DFT results

Compound; System; Theory; Remark; Result
a 4-layer stack of GaS in AbbA CaaC AccA CbbC stacking; sites lettered from the bottom, anions in capitals; optB86b-vdW; not checked against measurements; "spacing between the facing atomic planes of layers 1 and 2 (from the bottom) 3.134 Å; spacing between the facing atomic planes of layers 2 and 3 (from the bottom) 3.150 Å; spacing between the facing atomic planes of layers 3 and 4 (from the bottom) 3.134 Å"
6L WS2 stack with AbA BcB AbA CaC BcB CaC stacking; sites lettered from the bottom, anions in capitals; DFT (LDA); not checked against measurements; "spacing between the facing atomic planes of layers 1 and 2 (from the bottom) 2.934 Å; spacing between the facing atomic planes of layers 2 and 3 (from the bottom) 2.940 Å; spacing between the facing atomic planes of layers 3 and 4 (from the bottom) 2.942 Å; spacing between the facing atomic planes of layers 4 and 5 (from the bottom) 2.942 Å; spacing between the facing atomic planes of layers 5 and 6 (from the bottom) 2.936 Å"
4L GaSe (AbbA BccB CaaC BccB stacking); sites lettered from the bottom, anions in capitals; optB86b-vdW; "not checked against measurements; sensitive to the choice of valence shells"; "spacing between the facing atomic planes of layers 1 and 2 (from the bottom) 3.212 Å; spacing between the facing atomic planes of layers 2 and 3 (from the bottom) 3.208 Å; spacing between the facing atomic planes of layers 3 and 4 (from the bottom) 3.212 Å"